formula	symmetry	theory	K0 [GPa]
tetragonal Ni5PdSn2	No. 139	PBEsol	189
SrMnIrAs2	F222	SevenNet-0 (machine-learned potential)	54
TiTa4Mo	C2/m	PBEsol	198
trigonal BaSrS2O8	No. 164	MACE-MPA-0 (machine-learned potential)	49
tetragonal CsRbCa2Sb2	No. 99	PBEsol	19
rhombohedral Ca2NF (calcium nitride fluoride)	No. 166	r2SCAN	75
hexagonal Zr4AuGaN2	No. 187	PBEsol	164
tetragonal In3Al2P5	No. 119	GFN1-xTB (tight binding)	70
cubic MgCu2Ga	No. 225	PBEsol	104
monoclinic Ga4AlAs3N2	No. 5	PET-OMat-S+D3(BJ) (machine-learned potential)	97
tetragonal In2Ga2AlP5	No. 119	r2SCAN	80
PtGaF6	C2/m	rVV10	46